According to r2SCAN+rVV10, the (010) surface of Cd3O2Se [Cmcm] has a work function Φ of 5.0 eV.
According to HSE06+D3, Mo3WSe2S6 [R3m] has a theoretical band gap of 1.1 eV.
At the r2SCAN+rVV10 level, Sb4Se5S [R3m] shows a net magnetization of 0.0 μ_B/atom.
At the r2SCAN meta-GGA level, Th2Y2N3(0001) [R-3m] shows a work function Φ of 4.1 eV.
According to Meep, on r2SCAN with the gap of HSE06, ZrMgN2 [R-3m] has a wire-grid polarizer extinction ratio at 248 nm of 23.7 dB and a wire-grid polarizer transmittance at 248 nm of 47 %.
At the r2SCAN meta-GGA level, RuMoP2(10-14) [P63/mmc] shows a surface energy per unit area of 1.5 J m⁻².
At the isotropic Eliashberg theory in r2SCAN level, CuS [R-3m] (spin-orbit: if heavy) shows a superconducting critical temperature Tc (isotropic Migdal–Eliashberg, r2SCAN, with any spin–orbit coupling correction) of 1.4 K.
At the r2SCAN meta-GGA level, W2Sn3O9 [P213] shows an atomic volume of 21 Å³/atom.
At the r2SCAN meta-GGA level, Cu3Mg [Pm-3m] shows a ρ of 6.92 g/cm³, a ΔE vs. competing phases of 69 meV atom⁻¹, an atomization energy per atom of 3.37 eV/atom and a DOS at EF of 0.30 per eV per atom.
At the HSE06 hybrid DFT level, BiSc3Se6 [R-3] shows a formation energy from the elements of -1.5 eV/atom.
According to r2SCAN+U, NbNiLaBaO6 [P21/m] (remark: without LO-TO splitting) has a maximum zone-center phonon frequency (no LO-TO splitting) of 802 1/cm.
According to r2SCAN meta-GGA, Cu3Ni2Fe3 [P4/mmm] has a ρ of 8.66 g/cm³, a ΔE vs. competing phases of 38 meV atom⁻¹, an atomization energy per atom of 4.39 eV/atom and a DOS at EF of 0.54 per eV per atom.
At the HSE06 hybrid DFT level, BaSrAgInP2H2 [Pmna] shows a theoretical band gap of 1.8 eV.
At the PBE0 level, NbGaSrBaO6 [F-43m] shows an atomic volume of 13 Å³/atom.
According to r2SCAN meta-GGA, Sn3TiLu4O14 [R-3m] has a compression modulus of 196 GPa.
At the r2SCAN meta-GGA level, Ti3MoC3 [Cmcm] shows a bandwidth of hyperbolic dispersion of 0.00 eV, a chroma C* of 3, a CIE 1976 lightness (L*) of 75, a red–green coordinate a* of 1, a color coordinate b* of 3 and a minimum plasma frequency over polarization directions of 2.73 eV.
At the r2SCAN+rVV10 level, SnGa2Te [I-42d] shows a compression modulus of 47 GPa.
According to r2SCAN meta-GGA, the (51-1) surface of MnFe6Co2 [C2/m] has a surface energy per unit area of 2.4 J m⁻².
At the Boltzmann equation in PET-MAD, on a structure that the potential relaxed and DFT didn't level, AlGaCuLiO4 [P3m1] (temperature: 300) shows a coherence (tunnelling) conductivity normalised to total κL at 300 K (BTE, MLIP force constants) of 3.55 %, a 4ph share of the total scattering rate of heat-carrying phonons at 300 K (phonon BTE with an ML potential) of 7.8 %, a phonon mean-free-path at a normalised accumulated thermal conductivity of 0.5 at 300 K (Peierls–Boltzmann equation, ML interatomic potential) of 19.6 nm, a lattice contribution to the a-axis thermal conductivity at 300 K (MLFF + BTE) of 13.33 W m⁻¹ K⁻¹, a phononic thermal conductivity κph parallel to the crystallographic b axis at 300 K from the BTE with a machine learning potential (MLP) of 13.33 W m⁻¹ K⁻¹ and a lattice thermal conductivity κL in the c direction at 300 K from the phonon BTE with a machine learning interatomic potential of 4.69 W m⁻¹ K⁻¹.
According to r2SCAN meta-GGA, Zr3C2Cl2 [R-3m] has a bandwidth of hyperbolic dispersion of 0.94 eV, a chroma C* of 11, a CIE 1976 lightness (L*) of 61, a red–green coordinate a* of 7, a color coordinate b* of 9 and a minimum plasma frequency over polarization directions of 0.35 eV.
At the HSE06 hybrid DFT level, PdSeS [P212121] (carriers: electrons) shows a HSE06 conduction-band effective mass in the light-mass direction of 0.31 m_0, a me* (HSE06, heaviest direction) of 0.92 m_0, an assured HSE06 electron DOS effective mass of 1.09 m_0, an electron Fermi-surface complexity factor calculated with the HSE06 hybrid functional of 3.8, an assured HSE06 conduction-band complexity factor of 3.8 and a smallest HSE06 direct gap between the first and second conduction bands near the band edge of 0.04 eV.
At the r2SCAN meta-GGA level, Al6Ni5O14 [C2/m] (temperature: 300) (remark: without scattering by spins) shows a largest principal value of the r2SCAN BTE lattice thermal conductivity tensor at 300 K of 21.82 W m⁻¹ K⁻¹, a direction-averaged phonon thermal conductivity of the isotopically pure crystal at 300 K from the Boltzmann transport equation with r2SCAN of 15.20 W m⁻¹ K⁻¹, a r2SCAN-BTE κl ∥ a at 300 K of 13.10 W m⁻¹ K⁻¹, a lattice contribution to the thermal conductivity along b at 300 K (Boltzmann transport, r2SCAN meta-GGA) of 21.82 W m⁻¹ K⁻¹ and a κL,c(300 K) from DFT (r2SCAN) + phonon BTE of 9.68 W m⁻¹ K⁻¹.
According to r2SCAN+rVV10, Au2Cu3 [I4/mmm] has a transport spin polarization (negative if minority spins dominate) of 0.00 %, an rms electron velocity at the Fermi level of 11.23 10⁵ m/s, a smallest principal value of the plasma frequency tensor of 8.09 eV, a ρλ of 8.4 10⁻¹⁶ Ω m², a resistivity × electron MFP, best axis of 8.3 10⁻¹⁶ Ω m² and a resistivity–mean free path product along the least favorable axis of 8.6 10⁻¹⁶ Ω m².
At the r2SCAN meta-GGA level, Co3Mn3Ge2P [P-62m] shows a compression modulus of 163 GPa.